Calculations on Ti5GeSb2 (I4/mcm) with r²SCAN yield a mean atomic volume of 17.5 Å^3/atom.

With r²SCAN, we obtain for CaSn₂O₃(102) (Pnma) a surface energy per unit area of 0.57 J/m^2.

With HSE06, we obtain for LiU₃O₈ (P-6) a calculated minimum direct band gap of 3.53 eV, a density of 8.27 g/cm3 and an energy above the lowest-energy combination of other phases of 14 meV/atom.

With HSE06, we obtain for Ag₃Ge₅P₆ (I-43m) a calculated minimum direct band gap of 0.94 eV, a calculated band gap with SOC of 0.90 eV, a density of 5.21 g/cm3 and an energy above the lowest-energy combination of other phases of -15 meV/atom. When Ag3Ge5P6 (I-43m) is measured, the band gap is 0.76 eV (single crystal, p-type).

Calculations on Zn4TeSe2S (I-4) with HSE06+D3 yield a calculated bandgap energy of 2.42 eV.

Calculations on CrPd₆Te₂ (I-4m2) with r²SCAN yield a G-modulus of 21 GPa and a Young modulus of 58 GPa.

Calculations on Sc3TiO (Pm-3m) (no spin) with r2SCAN+rVV10 yield a mean atomic volume of 17.4 Å^3/atom.

Calculations on ErBiTe₃ (R3m) with HSE06 (remark: 4f levels left out) yield a calculated minimum direct band gap of 1.43 eV.

With HSE06, we obtain for baddeleyite-type NbON a formation energy from the elements of -1.84 eV atom⁻¹.

Calculations on Bi7V24AsO72 (C2) with r²SCAN yield a mean atomic volume of 15.3 Å^3/atom.

Calculations on KTbGeS4 (P21) with r²SCAN (remark: 4f moments left out) yield a magnetic moment per atom of 0.00 Bohr magnetons per atom.

With r2SCAN+rVV10, we obtain for PtGeSe (Pca2₁) a density of 10.45 g/cm3, an energy above the lowest-energy combination of other phases of -201 meV/atom and a cohesive energy per atom of 4.92 eV atom⁻¹. When it is measured, the density is 10.52 g/cm³ (orthorhombic, X-ray density).

Calculations on CoCr8Hf7F48 (P-1) with r2SCAN+U yield a mean atomic volume of 15.0 Å^3/atom.

With r²SCAN, we obtain for Sc₃C (R-3m) a mean atomic volume of 20.0 Å^3/atom.

Calculations on ZnMo₂O₄ (Fd-3m) with r2SCAN+U yield a G-modulus of 42 GPa and a Young modulus of 116 GPa.

Calculations on a neutral Se vacancy defect in ordered ZnSe₀.₅S₀.₅ (R3m) (Se-rich) with HSE06 yield an E_form of 3.55 eV.

Calculations on CaSn(BO₃)₂(01-12) (R-3) with HSE06, as a correction to r2SCAN (remark: about 0.9 eV less on a face of like energy) yield an electron affinity χ calculated with HSE06 of 2.96 eV and an IP (HSE06, most stable facet) of 8.87 eV.

With PBEsol, we obtain for Ti₄RuHg (P4/mmm) a G-modulus of 67 GPa and a Young modulus of 173 GPa.

Calculations on Sr₂Cu₆P₅ (I4/mmm) with PBEsol yield a G-modulus of 58 GPa and a Young modulus of 146 GPa.

With r²SCAN, we obtain for a neutral Ta vacancy in MnTaO4 (I41md) (Ta-rich) an E_form of 10.77 eV.

Calculations on Zr3VFe8 (R3m) with r²SCAN yield a mean atomic volume of 14.4 Å^3/atom.

With LDA, we obtain for La5Pb3 (P63/mcm) a formation energy from the elements of -0.55 eV atom⁻¹. Experimentally, it has a formation enthalpy of -575.7 kJ/mol (direct isoperibol calorimetry).

Calculations on rock-salt ZnO(100) (Fm-3m) with r²SCAN yield a VBM depth below vacuum of 5.23 eV. Experimentally, ZnO (P63mc) has an ionisation energy of 7.47 eV.

With the study of adsorption in HSE06 (starting from r2SCAN's structures), we obtain for Mg₆Ni(100) (P-1) an E_ads of OH (HSE06) of -1.84 eV, an E_ad of Cl using HSE06 of -2.15 eV and a HSE06 adsorption energy of Cl relative to that of OH of -0.311 eV.

Calculations on a neutral O vacancy defect in Rb₂TiSi₆O₁₅ (Cc) with r²SCAN yield a change in total cell magnetization due to one vacancy of 0.00 μB.

Calculations on La₂CuAl(001) (P2₁/m) with RPA, on RPBE's structures yield a ΔE_ads of CO at the RPA level of -1.62 eV.

With r²SCAN, we obtain for an interstitial O atom in delta′-NbN a binding energy for single-O insertion of -0.84 eV, an effective volume of one added oxygen atom of 10.7 Å^3 and an O-induced change in net cell magnetic moment (one atom added) of 0.00 μB.

With PBE0, we obtain for ordered Ba₀.₈Sr₀.₂HfO₃ (R-3m) a bandgap calculated with the PBE0 hybrid functional of 5.96 eV.

With r²SCAN, we obtain for Pd5SnTe2 (I4/mmm) an incompressibility of 36 GPa.

Calculations on MnFeCo₂P₂(010) (Pmc2₁) with r²SCAN yield a WF of 4.84 eV.

With r²SCAN, we obtain for Sc₇Au₂Te₂ (Imm2) (remark: the magnetic order is undecided) a magnetic moment per atom of 0.12 Bohr magnetons per atom.

With r²SCAN, we obtain for CaYSi₂ (Amm2) a density of 3.42 g/cm3, an energy above the lowest-energy combination of other phases of 41 meV/atom, a cohesive energy per atom of 4.60 eV atom⁻¹ and a DOS at E_F of 0.55 per eV per atom.